Simulation summary

Formula, Symmetry, Case, Theory, Average outward relaxation of the first-neighbor shell around the defect [Å], Maximum atomic displacement in the host lattice [Å]
orthorhombic GeO₈SiSn₂, Cmm2, "neutral Si on the Sn site (SiSn) (site 2 of 2), 24-atom cell", PBE, -0.175, 0.218
AlB2-type chromium diboride, -, "neutral missing Cr atom (VCr), 24-atom cell", PBEsol, -0.036, 0.040